Computed values

When an Ag dopant on a Sn site (10-fold site) in hexagonal intermetallic Pt2Sn3 in P6_3/mmc (5.56% Ag doping) is calculated with PBEsol, the density of states within about 0.4 eV of the Fermi level is 0.332 states/eV per atom.